First-principles data

| formula | system | method | remark | relative energy (polar Pca2_1 film = 0) [meV per formula unit] |
|---|---|---|---|---|
| ZrO2, tetragonal, S.G. P42/nmc, 6.25% of cation sites occupied by Ti | clamped to the polar phase's (001) plane at 0% biaxial strain, in its own lowest orientation, one quasi-random Zr30Ti2O64 cell | LDA | the same calculation in r2SCAN+rVV10 missed its lab check | 16.3 |
| strontium-doped ZrO2, monoclinic P21/c polymorph, 3.12% cation-site substitution, 1.56% of O sites vacant as compensation | clamped to the polar phase's (001) plane at +3% biaxial strain, in its own lowest orientation, one quasi-random Zr31SrO63 cell | LDA | not checked against measurements | -91.3 |